Computed values

trigonal V$_{4}$Nb$_{2}$O$_{9}$ (P3$_{1}$) by r2SCAN, by a search for non-collinear orders -> M$_{tot}$ (noncollinear) 0.00 μB per formula unit
BaLaNiRuO6 (R3) by r2SCAN, by a search for non-collinear orders -> M$_{tot}$ (noncollinear) 0.00 μB per formula unit
rhombohedral ScMn$_{2}$NaO$_{4}$ (R-3m) by r2SCAN+U, by a search for non-collinear orders -> M$_{tot}$ (noncollinear) 0.00 μB per formula unit
FeO2Tl (No. 4) by r2SCAN+rVV10, by a search for non-collinear orders -> M$_{tot}$ (noncollinear) 0.00 μB per formula unit
trigonal Sc$_{2}$MnCoO$_{6}$ (P31m) by r2SCAN+U, by a search for non-collinear orders -> M$_{tot}$ (noncollinear) 0.00 μB per formula unit
orthorhombic lanthanum iron oxide (LaFeO$_{3}$) (Cmcm) by r2SCAN, by a search for non-collinear orders -> M$_{tot}$ (noncollinear) 0.00 μB per formula unit
orthorhombic Fe$_{3}$LaBaO$_{7}$ (Cmm2) by r2SCAN+U, by a search for non-collinear orders -> M$_{tot}$ (noncollinear) 0.00 μB per formula unit
orthorhombic Fe$_{2}$GeO$_{5}$ (Pnnm) by r2SCAN, by a search for non-collinear orders -> M$_{tot}$ (noncollinear) 0.00 μB per formula unit
triclinic Nb$_{2}$Cu$_{3}$O$_{8}$ (P-1) by r2SCAN+U, by a search for non-collinear orders -> M$_{tot}$ (noncollinear) 0.00 μB per formula unit
trigonal AlMnSiPS$_{3}$ (P3m1) by r2SCAN+rVV10, by a search for non-collinear orders -> M$_{tot}$ (noncollinear) 0.00 μB per formula unit
monoclinic IrZnCa$_{2}$O$_{6}$ (P2$_{1}$/c) by r2SCAN, by a search for non-collinear orders -> M$_{tot}$ (noncollinear) 0.00 μB per formula unit
orthorhombic Mn$_{2}$BaGe$_{4}$As$_{3}$ (Amm2) by LDA, by a search for non-collinear orders -> M$_{tot}$ (noncollinear) 0.00 μB per formula unit